First-principles data

We ran GGA-PBEsol on an ultrathin sheet of SnZnS₂ and found that its computed minimum direct energy gap is 1.938 eV. We ran HSE06@PBE on Mg₂SiO₄ (Pbam) (at p = 7.5 GPa) and found that its computed minimum direct energy gap is 6.934 eV. Experiment gives Mg2SiO4 (forsterite, Pnma) at ambient pressure a band gap of 8.7 eV (300 K, normal-incidence specular reflectance).